First-principles data

formula & space group & system & functional & remark & ε(0/-2) − Ev [eV] & Ec − ε(0/-2) [eV] \\
\hline
HfO2 & Pca2_1, orthorhombic & Be-for-Hf substitution & r²SCAN with HSE06 band edges & the host's gap may be too narrow; the carriers probably lie mostly on the host's atoms & 1.42 & 4.66 \\